{"compound": "Cd2MnTe3", "space_group": "Cm, #8", "system": "uniaxial strain ∥ [010]: +1%", "method": "DFT (PBEsol)", "me* [mₑ]": 0.14}
{"compound": "Cs4BaBr6", "space_group": "R-3c", "system": "+3.6% uniaxial strain along [11-20]", "method": "DFT (r2SCAN)", "me* [mₑ]": 0.40}
{"compound": "GdScO3 (gadolinium scandate)", "space_group": "Pnma, #62", "system": "uniaxial strain ∥ [010]: +0.8%", "method": "DFT (r2SCAN)", "me* [mₑ]": 2.21}
{"compound": "Sn2PtS5Se", "space_group": "P3m1, #156", "system": "uniaxial strain ∥ [0001]: +1%", "method": "DFT-LDA", "me* [mₑ]": 0.36}
{"compound": "SnPtS4", "space_group": "C2/m, #12", "system": "(001) biaxial strain, ε∥ = +3%, ε⊥ = 0", "method": "PBE+D3(BJ)", "me* [mₑ]": 0.45}
{"compound": "CaMgBiF", "space_group": "P4/nmm, #129", "method": "optB88-vdW", "me* [mₑ]": 0.68}
{"compound": "MgCdZn2O4", "space_group": "Amm2, #38", "system": "uniaxial strain ∥ [010]: +0.75%", "method": "r2SCAN+D3(BJ)", "me* [mₑ]": 0.23}
{"compound": "cubic strontium zirconate", "space_group": "Pm-3m, #221", "method": "DFT (PBE)", "me* [mₑ]": 0.51}